Computed values

At the r2SCAN level, amorphous B$_{0.5}$Si$_{0.5}$O$_{x}$ (remark: a learned potential made the glass) shows a static dielectric constant of 3.69.
According to r2SCAN+rVV10, amorphous Si$_{0.55}$Al$_{0.36}$Zr$_{0.09}$O$_{x}$ (remark: a learned potential made the glass) has a density of 2.675 g/cm³, a Young's modulus of 80.1 GPa, a mean coordination of the cations of 4.24, a mean bond length of 1.736 Å and a formation energy of -3.06 eV/atom.
At the r2SCAN level, amorphous aluminum silicon oxynitride (Al$_{0.5}$Si$_{0.5}$O$_{1.476}$N$_{0.182}$) (remark: a learned potential made the glass) shows a static dielectric constant of 6.64.
According to r2SCAN, amorphous TiZrO$_{x}$ (Ti:Zr = 50:50) (remark: a learned potential made the glass) has a static dielectric constant of 26.9.
According to r2SCAN, amorphous hafnium aluminum oxynitride (Hf$_{0.93}$Al$_{0.07}$O$_{0.786}$N$_{0.786}$) (remark: a learned potential made the glass) has a static dielectric constant of 24.5.
At the r2SCAN level, amorphous Hf$_{0.48}$Ti$_{0.22}$La$_{0.2}$Ba$_{0.1}$O$_{x}$ (remark: a learned potential made the glass) shows a static dielectric constant of 19.3.
At the r2SCAN+rVV10 level, amorphous silicon yttrium aluminum oxynitride (Si$_{0.56}$Y$_{0.3}$Al$_{0.14}$O$_{1.339}$N$_{0.294}$) (remark: a learned potential made the glass) shows a density of 3.531 g/cm³, a Young's modulus of 112 GPa, a mean coordination of the cations of 4.79, a mean bond length of 1.957 Å and a formation energy of -2.90 eV/atom.
At the r2SCAN level, amorphous In$_{0.51}$Ge$_{0.29}$W$_{0.2}$O$_{x}$ (remark: a learned potential made the glass) shows a static dielectric constant of 13.6.
According to r2SCAN+rVV10, amorphous Zr61Ti39 oxide (remark: a learned potential made the glass) has a density of 4.986 g/cm³, a Young's modulus of 143 GPa, a mean coordination of the cations of 6.31, a mean bond length of 2.070 Å and a formation energy of -3.53 eV/atom.
According to HSE06, amorphous As27Ge18Te39.6Se15.4 (remark: a learned potential made the glass) has a computed gap without tail states of 1.54 eV.
According to r2SCAN+rVV10, amorphous Al$_{0.76}$Zr$_{0.18}$Si$_{0.06}$O$_{x}$ (remark: a learned potential made the glass) has a density of 3.624 g/cm³, a Young's modulus of 149 GPa, a mean coordination of the cations of 4.86, a mean bond length of 1.879 Å and a formation energy of -3.29 eV/atom.
At the r2SCAN with HSE06's shift level, amorphous Bi$_{0.5}$Zr$_{0.5}$O$_{x}$ (remark: a learned potential made the glass) shows a computed Tauc gap of 3.65 eV and a refractive index at 633 nm of 2.275.